Computed values

Task: estimate the optB86b-vdW result for the ZrSe2/Ga2Se3 heterobilayer with polar α-In2Se3-type Ga2Se3 (1×1 on 1×1 cells, the polar layer strained to fit, as the polar layer's dipole switches from away from ZrSe2 to toward it) (remark: not checked against measurements; rough, as the gap is nearly or fully closed).
Answer: change in the vacuum electrostatic potential offset V_top − V_bottom 1.866 V